Calculated properties

crystal	system	method	effective coordination number of Zr	mean bond length of Zr [Å]	effective coordination number of O	mean bond length of O [Å]
orthorhombic (oIII, Pca2_1) ZrO2 with 1.56% of its oxygen sites left vacant without charge compensation	lattice-matched to the (111) plane of the polar phase at -2% biaxial strain, in its own lowest-energy orientation, Zr32O63 supercell	r2SCAN+rVV10	6.7	2.131	3.4	2.130